DFT results

Compound & Symmetry & System & Functional & Remark & Common logarithm of the equilibrium pair formation constant at 100 °C (pairs over the product of unbound solutes, each normalised per host atom, at infinite dilution) & Common logarithm of the equilibrium pair formation constant at 400 °C (pairs over the product of unbound solutes, each normalised per host atom, at infinite dilution) \\
\hline
Cu & Fm-3m & Zr_Cu-C_i pair, 108 atoms in the defect-free supercell & RPBE on rescaled r2SCAN geometries & not checked against measurements; only an order of magnitude, with no vibrational entropy & 8.7 & 5.2 \\
Al & Fm-3m & Mn_Al-H_i pair, 108 atoms in the defect-free supercell & PBEsol on rescaled r2SCAN geometries & not checked against measurements; takes r2SCAN's k-mesh correction, which is too large for this functional; the functionals find different magnetic states; may not be converged with the k-mesh; only an order of magnitude, with no vibrational entropy & 3.6 & 2.3 \\